Computed values

According to r2SCAN+rVV10, InSnAsO6 in P-31c, No. 163 has a me* of 0.23 m_e.
At the HSE06 with spin-orbit coupling where it matters, over all directions level, Ga2TaSbO8 in P2/c, No. 13 shows a me* of 2.16 m_e.